Computed values

CsCl-type AgCl by GGA-PBEsol → ω_max(Γ) of the simulation cell 76.54 cm^-1, ΔE relative to the B1 phase 120.3 meV atom⁻¹
SnFe₂ [Cmmm, no. 65] by PET-OMat-S (machine-learned potential) (remark: doubtful: it relaxed to a cell whose proportions differ from the given one's by over 8%) → ω_max(Γ) of the simulation cell 260.3 cm^-1
InNO3 [R3m] by SevenNet-0 (machine-learned potential) (remark: doubtful: it relaxed to a cell whose proportions differ from the given one's by over 8%) → ω_max(Γ) of the simulation cell 1293 cm^-1
RbKSeBr₆ [P4₂/mmc, no. 131] by MACE-MPA-0 (machine-learned potential) → ω_max(Γ) of the simulation cell 203.2 cm^-1, E − E(I-4m2 ordering) -0.043 meV atom⁻¹